Simulation summary

We ran rev-vdW-DF2//r²SCAN+rVV10 on the etch step (*N)2(*NH)SiCl + HF(g) + NH3(g) → (*N)2SiClF + *NH2 + NH3(g) (HF breaking the Si-N back bond (to *NH), with NH3 as the proton's relay) on β-Si₃N₄(0001) with a mixed termination of 6.0 NH and 6.0 Cl per nm² (1.50 nm² surface cell) (remark: not checked against measurements) and found that its ΔE_ads of the co-adsorbed reactant pair (negative if favorable) is -0.93 eV.